Simulation summary

PBEsol on HSE06 geometries predicts that W on Al's site in wurtzite AlN (P63mc) (charge +2, spin 1/2, about Cs symmetry, nucleus: Al with 4 N at 1.86 to 1.95 Å, 3.21 Å from the atom with the most spin, mean of 2 alike) (remark: the isotropic part lacks core polarization) has an isotropic ²⁷Al HFCC of 10.9 MHz and a ²⁷Al anisotropic hyperfine constant b (A∥ = a + 2b) of 1.18 MHz.